Calculated properties

PET-OMAD-S (machine-learned potential) gives MgCu$_3$B (magnesium copper boride) (space group P6$_3$/mmc, #194) a C$_{44}$ of 71.50 GPa, a Poisson's ratio ν$_H$ in the Hill approximation of 0.300, a longitudinal sound speed in the polycrystalline material of 5.652 km/s, a polycrystalline transverse sound velocity of 3.020 km/s and a Debye characteristic temperature from elastic data of 441.3 K.
WC predicts that Hf$_2$TiMnAl$_3$ intermetallic (space group P6mm, #183) (+2% uniaxial strain along [11-20]) has a theoretical bandgap energy of 0.00 eV.
GGA-PBEsol gives ScMnAsO (space group P4/nmm, #129) (+1% biaxial strain in the (001) plane) a lowest optical-branch frequency at the BZ center (negative for an imaginary mode) of 75.72 cm^-1.
r²SCAN predicts that Ba$_2$AgAu$_4$Sb$_3$ (barium silver gold antimonide) (space group P$\bar{4}$m2, #115) has an a of 4.850 Å, a lattice constant c of 11.07 Å, a D$_{calc}$ of 9.794 g cm⁻³ and an average nearest-neighbor distance of 2.935 Å.
LAK gives KCP (space group Cc, #9) an electron effective mass m* of 0.92 m0.
HSE predicts that ordered Cs$_{0.5}$K$_{0.5}$MgAs (space group P4mm, #99) has an a of 4.588 Å, a lattice constant c of 8.481 Å, a D$_{calc}$ of 3.445 g cm⁻³, an average nearest-neighbor distance of 2.998 Å and an average bond length from As to its 4 closest atoms of 2.726 Å.
HISS+SOC predicts that ordered Hf$_{0.5}$Ti$_{0.5}$Mo (space group P4/mmm, #123) (remark: doubtful: it relaxed to a cell whose proportions differ from the given one's by over 8%) has a DOS within ~0.2 eV of E$_F$ of 0.669 states/eV per atom and a mean magnitude of the group velocity on the Fermi surface of 3.892 10⁵ m/s.
PBEsol+U predicts that AgCuF$_6$ (silver copper fluoride) (space group R$\bar{3}$, #148) (+1.2% biaxial strain in the (11-20) plane) (remark: doubtful: a missing or small moment may come from starting with too little spin, or none) has a max. atomic spin moment m$_s$ of 0.003 μ_B.